Computed values

Mg2Ti3O8 (space group Pmn2_1) (gap: HSE06, wavelength: 589, thickness: 500) was studied in an independent-particle absorption spectrum (r2SCAN, shifted to HSE06's gap), where its calculated energy of the absorption threshold above the fundamental gap equals 0.27 eV, its real refractive index (589 nm) equals 2.14 and its 589 nm birefringence equals 0.212.
Within HSE06+D3, WTeSe (space group P6_3mc) is found to have a calculated E_gap of 0.99 eV.